According to a dielectric-dependent hybrid + SOC, the La0.5Bi0.5AlO3/LaAl0.75Sc0.25O3 interface, (001) orientation, at the in-plane lattice constant of NdGaO3 has an Ev(La0.5Bi0.5AlO3) - Ev(LaAl0.75Sc0.25O3) of 0.248 eV, a theoretical energy gap of La0.5Bi0.5AlO3 of 4.522 eV and a theoretical energy gap of LaAl0.75Sc0.25O3 of 5.977 eV. At the r²SCAN+rVV10 with HSE06 band edges level, a ZrSi2(010) [Cmcm]/SiO2(001) [P4_12_12] stack (remark: this method failed a lab check: a barrier's change between two metals on one substrate) shows a Schottky barrier height for electrons of 3.10 eV and a Schottky barrier height for holes of 4.45 eV. At the r²SCAN+rVV10 level, Zn(0001) deposited on AlN(10−10) (remark: this method failed its lab check) shows a work of interfacial separation per unit area of 1.34 J m-2, a Wad (capped at 2γ_metal) of 1.15 J m-2 and a wetting angle of 0 degrees. According to r²SCAN+rVV10, a CoAl(111) [Pm-3m]/CaGeN2(110) [I-42d] junction has a d_min (film–substrate) of 1.82 angstrom and an interface dipole potential of 1.13 eV. According to r²SCAN+rVV10, a GdVO4(100) [I4_1/amd]/InSe(0001) [R3m] junction has an interface separation energy of 0.30 J m-2, a d_min (film–substrate) of 3.09 angstrom and an interface dipole potential of 0.15 eV. At the DFT-r2SCAN level, the crystalline W3YN4/a-HfO2 interface, with 7 O/nm² at the interface (remark: a learned potential made the glass; this method failed its lab check) shows an EWF of 4.717 eV. At the r²SCAN+rVV10 with HSE06 band edges level, a NbB(010) [Cmcm]/InGaAs2(112) [P-4m2] [zincblende (110)] stack (remark: this method failed a lab check: a barrier's change between two metals on one substrate) shows a Schottky barrier height for electrons of 0.17 eV and a Schottky barrier height for holes of 0.39 eV. At the DFT-r2SCAN level, Ir on BeTe(110) shows an interfacial energy γ of 1.33 J m-2.